DFT results

Calculations on BaSrMgTaO6 (F-43m) with r2SCAN yield a lattice parameter a of 8.105 Å. With r2SCAN, we obtain for Sr substituting for Ce in CeNi2Al3 (P6/mmm) (1 in 6) a lattice parameter a of 5.282 Å, a unit-cell parameter c of 4.016 Å, an average nearest-neighbor distance at the 18-coordinate dopant site of 3.266 Å and a change in cell volume per atom of 1.061 %. With HSE06, we obtain for RbSrCl2Br (P4/mbm) a lattice parameter a of 7.727 Å, a unit-cell parameter c of 6.039 Å, a calculated density of 2.983 g/cm3, an average nearest-neighbor distance of 3.033 Å and a minimum interatomic distance of 2.866 Å. Calculations on Sb substituting for P in SrAuP (Immm) (1 in 8) with r2SCAN yield a lattice parameter a of 4.388 Å, a b-axis length of 7.632 Å, a unit-cell parameter c of 8.548 Å, an average nearest-neighbor distance at the 3-coordinate dopant site of 2.650 Å and a change in cell volume per atom of 2.923 %. Calculations on a substitutional Sn impurity at the vanadium site (Sn_V) in BaMgAg2V2O8 (P-3) (1 in 6) with r2SCAN yield a lattice parameter a of 5.545 Å, a unit-cell parameter c of 7.222 Å, an average nearest-neighbor distance at the 4-coordinate dopant site of 1.943 Å and a change in cell volume per atom of 1.399 %. Calculations on Ru5Co3Ge2Si6 (P4mm) with PBEsol yield a lattice parameter a of 2.897 Å and a unit-cell parameter c of 22.85 Å. Calculations on Y2IrNi3Ga4 (C222) with PBEsol yield a lattice parameter a of 5.644 Å, a b-axis length of 5.659 Å and a unit-cell parameter c of 10.06 Å. Calculations on B4N3P (Amm2) with r2SCAN yield a lattice parameter a of 2.728 Å, a b-axis length of 5.525 Å and a unit-cell parameter c of 7.795 Å.